Computed values

## YbCuBi in P63mc
GGA-PBEsol results
formation energy from the elements: -0.48 eV atom⁻¹

## Pd2Ni2SnGe in P-1
r²SCAN results
average distance from Ge to its 9 nearest neighbors: 2.549 Å

## GeSSe, 2D sheet
LDA results
remark: doubtful
ionization potential (IP): 4.71 eV

## (100)-oriented Sr5N2Se2 surface in C2/m, 11.5 Å thick film
vdW-DF-cx results
remark: doubtful: it includes the strain energy of another functional's geometry
γ_surf: 0.59 J m⁻²

## Ta4Al2CN in P-3m1, neutral O interstitial, 32-atom host supercell, chemical potentials taken from the elemental phases
HSE results
remark: doubtful: it includes the strain energy of another functional's geometry
defect formation energy: -2.13 eV

## (110)-oriented Li2ZnSi surface in F-43m, 8.5 Å thick film
GGA-PBEsol results
electron work function: 3.16 eV

## (101)-oriented Ca5Mg4Al surface in P4/mmm, 7.6 Å thick film
GGA-PBEsol results
electron work function: 2.95 eV

## (11-20)-oriented ZrNbAlC surface in P-6m2, 6.3 Å thick film
LDA results
near-Fermi-level density of states (DOS, window half-width ≈ 0.2 eV): 0.645 states/eV per atom

## (010)-oriented Ta3Nb2VC6 surface in C2/m, 4.7 Å thick film
GGA-PBEsol results
γ_surf: 3.70 J m⁻²

## Mg3Ga in Pmmn, substitutional Sn impurity at the Ga site, 1 of 8 replaced
PET-MAD-S 1.6 (machine-learned potential) results
substitutional energy: 0.00 eV

## MgYGe in I4/mmm, substitutional Sb impurity at the Ge site, 1 of 10 replaced
HSE results
substitutional energy: -0.61 eV

## VPt in P4/mmm, (101) surface, 11.0 Å film
HSE results
computed E_gap: 0.00 eV

## gamma2-Mn5Al8, substitutional Sb impurity at the Al site (next to 7 Al and 5 Mn), 1 of 16 replaced
r2SCAN+rVV10 results
remark: doubtful: it includes the strain energy of another functional's geometry
substitutional energy: 0.93 eV

## wurtzite SiC
r²SCAN results
energy at which optical absorption first reaches 10 per micrometre: 5.366 eV
power reflection coefficient at 589 nm: 20.32 %
optical constant n at 589 nm: 2.641
589 nm extinction coefficient: 0.000
optical constant n at 193 nm: 4.249
193 nm extinction coefficient: 1.424
measured: refractive index = 2.6686 (2H, at 500 nm)

## Pd5ZnSe in P4/mmm, substitutional S impurity at the Se site, 1 of 4 replaced
HSE results
near-Fermi-level density of states (DOS, window half-width ≈ 0.4 eV): 0.211 states/eV per atom

## Ti5NbC2N4 in P3m1
OFR2 results
near-Fermi-level density of states (DOS, window half-width ≈ 0.4 eV): 0.346 states/eV per atom

## Cd2Hg4Zn6Te3Se9 in Fmm2
r²SCAN results
average volume per atom: 27.3 Å3/atom

## Ru3PdAl4 in Pmmm, neutral Al vacancy (next to 6 Al, 2 Pd and 6 Ru), 32-atom cell, from the pure elements
GGA-PBEsol results
defect formation energy: 4.32 eV

## RuB2 in Pmmn, Ca substituting for Ru, 1 in 8
HSE results
near-Fermi-level density of states (DOS, window half-width ≈ 0.4 eV): 0.160 states/eV per atom

## Y2ScIn3Se6 in C2/m, (010) surface, 18.0 Å film
HISS results
computed E_gap: 1.28 eV

## (10-10)-oriented MgYAl surface in P-62m, 6.3 Å thick film
GGA-PBEsol results
near-Fermi-level density of states (DOS, window half-width ≈ 0.2 eV): 1.088 states/eV per atom

## PdNiGe2 in P21/m, (010) surface, 5.3 Å film
HSE results
electron work function: 4.43 eV

## Ta2W2Ru in I4/mmm
GGA-PBEsol results
near-Fermi-level density of states (DOS, window half-width ≈ 0.4 eV): 0.712 states/eV per atom

## TiWO3 in C2/m, (001) surface, 13.3 Å film
MS0 results
electron work function: 2.84 eV

## ZnSnAsSb in Cc
SG4 results
average volume per atom: 27.8 Å3/atom

## K3LiIrO4 in C2/c, neutral Li-site vacancy, 36 atoms per supercell
BEEF-vdW results
net μ_spin per cell: 7 μ_B
largest local spin magnetic moment μ_spin: 1.325 μ_B

## (100)-oriented Cd3Zn3S4Se2 surface in C2, 18.1 Å thick film
HSE results
electron affinity (EA): 3.96 eV

## Ba2CaCu2ZnO6 in P4/mmm, (101) surface, 11.0 Å film
GGA-PBEsol results
γ_surf: 0.73 J m⁻²

## (001)-oriented CrCo surface in Pmma, 17.2 Å thick film
r²SCAN results
electron work function: 4.27 eV

## CuO in P42/mmc, substitutional Br impurity at the O site, 1 of 16 replaced
r2SCAN+D3(BJ) results
remark: doubtful: a missing or small moment may come from starting with too little spin, or none
near-Fermi-level density of states (DOS, window half-width ≈ 0.4 eV): 0.556 states/eV per atom

## TiMoSe4 in C2/m, 2D sheet, 2-layer
r2SCAN+rVV10 results
cleaving energy: 0.39 J m⁻²

## In5N2PAs2 in Cm, neutral Cu interstitial, 30 atoms per supercell
LDA results
near-Fermi-level density of states (DOS, window half-width ≈ 0.4 eV): 0.131 states/eV per atom